Calculated properties

We ran r2SCAN+rVV10 on the (310) MgHg$_{3}$Se$_{4}$ surface [P$\bar{4}$3m, No. 215] (remark: perhaps lowered by a distortion) and found that its surface energy is 0.3 J/m².
We ran r2SCAN+rVV10 on the (10$\bar{1}$1) SrIn$_{2}$As$_{2}$ surface [P6$_{3}$/mmc, No. 194] and found that its surface energy is 0.9 J/m².
When the (10$\bar{1}$0) WMo$_{6}$ surface [R$\bar{3}$m, No. 166] is calculated with r2SCAN+D4, the surface energy is 3.5 J/m².
We ran r2SCAN on the (110) ZnSiSb$_{2}$ surface [I$\bar{4}$2d, No. 122] and found that its surface energy is 0.6 J/m².
We ran r2SCAN on the (103) Li$_{2}$Ti$_{3}$Pd$_{2}$AuIn$_{3}$ surface [I$\bar{4}$m2, No. 119] and found that its surface energy is 1.4 J/m².
When the (112) surface of ZrCr2 [I41/amd] is calculated with r2SCAN, the surface energy is 1.9 J/m².
We ran r2SCAN on the (10$\bar{1}$) BaIn$_{4}$Se$_{7}$ surface [Pc, No. 7] (remark: perhaps lowered by a distortion) and found that its surface energy is 0.4 J/m².
When the (10$\bar{1}$7) W$_{3}$N surface [R$\bar{3}$c, No. 167] is calculated with r2SCAN, the surface energy is 2.8 J/m².
When the (001) CuAlGeSiAs$_{4}$ surface [I$\bar{4}$, No. 82] is calculated with r2SCAN, the surface energy is 0.8 J/m².
We ran r2SCAN+rVV10 on the (10$\bar{1}$1) La$_{2}$RuOs$_{3}$ surface [R$\bar{3}$m, No. 166] and found that its surface energy is 1.8 J/m².
We ran r2SCAN+rVV10 on the (215) CsNa$_{7}$Br$_{2}$ surface [P4/mmm, No. 123] and found that its surface energy is 0.3 J/m².
When the (10$\bar{1}$1) rhombohedral KNbO$_{3}$ surface [R3m, No. 160] is calculated with r2SCAN (remark: may be polar), the surface energy is 0.9 J/m².
When the (100) Ba$_{3}$ZrS$_{5}$ surface [P4/mmm, No. 123] is calculated with r2SCAN+rVV10, the surface energy is 0.6 J/m².
We ran r2SCAN on the (311) LiAl$_{2}$F$_{7}$ surface [C2/c, No. 15] (remark: perhaps lowered by a distortion) and found that its surface energy is 0.8 J/m².
We ran r2SCAN on the (102) surface of LaAgTi2O6 [Pc] and found that its surface energy is 1.1 J/m².
When the (11$\bar{2}$6) C$_{2}$H$_{2}$B$_{3}$N$_{3}$ surface [R3m, No. 160] is calculated with r2SCAN+rVV10 (remark: may be polar), the surface energy is 3.5 J/m².
When the (102) defect chalcopyrite CdAl$_{2}$Te$_{4}$ surface [I$\bar{4}$, No. 82] is calculated with r2SCAN+rVV10, the surface energy is 0.6 J/m².
When the (11$\bar{2}$3) BaNi$_{3}$P$_{7}$ surface [R3m, No. 160] is calculated with r2SCAN (remark: perhaps lowered by a distortion), the surface energy is 0.3 J/m².
We ran r2SCAN+rVV10 on the (11$\bar{2}$3) ClO$_{3}$F surface [R3m, No. 160] and found that its surface energy is 0.1 J/m².
We ran r2SCAN+rVV10 on the (13$\bar{4}$1) CsSnH$_{3}$ surface [R3m, No. 160] (remark: perhaps lowered by a distortion) and found that its surface energy is 0.2 J/m².
When the (110) Zn$_{2}$AsI surface [I$\bar{4}$2d, No. 122] is calculated with r2SCAN+rVV10, the surface energy is 0.5 J/m².
When the (10$\bar{1}$) Cs$_{2}$RbKHf$_{2}$Mo$_{2}$N$_{8}$ surface [P2$_{1}$, No. 4] is calculated with r2SCAN, the surface energy is 1.2 J/m².
When the (100) CsPbF$_{3}$ surface [Amm2, No. 38] is calculated with r2SCAN+rVV10, the surface energy is 0.2 J/m².
When the (201) ZnCoS$_{2}$ surface [P$\bar{4}$m2, No. 115] is calculated with PBEsol (remark: may be polar), the surface energy is 0.7 J/m².
When the (001) ScTiN$_{2}$ surface [I4$_{1}$/amd, No. 141] is calculated with PBEsol, the surface energy is 1.4 J/m².
When the (001) HfTa$_{7}$SbTeO$_{25}$ surface [Amm2, No. 38] is calculated with r2SCAN, the surface energy is 0.8 J/m².
When the (111) Na$_{2}$CoF$_{4}$ surface [Pbam, No. 55] is calculated with r2SCAN, the surface energy is 0.5 J/m².
When the (0001) LiTiB$_{4}$ surface [P6/mmm, No. 191] is calculated with r2SCAN, the surface energy is 0.9 J/m².
We ran r2SCAN+rVV10 on the (010) P$_{2}$O$_{3}$ surface [P2$_{1}$/c, No. 14] and found that its surface energy is 0.1 J/m².
We ran r2SCAN on the (11$\bar{1}$) Ba$_{5}$YO$_{6}$ surface [C2/m, No. 12] and found that its surface energy is 0.5 J/m².
We ran r2SCAN+rVV10 on the (0001) Ag$_{2}$Mg$_{5}$Cd$_{3}$I$_{18}$ surface [P321, No. 150] and found that its surface energy is 0.1 J/m².
We ran r2SCAN on the (10$\bar{1}$) Ac$_{2}$Ge$_{2}$O$_{7}$ surface [P2$_{1}$/c, No. 14] and found that its surface energy is 0.8 J/m².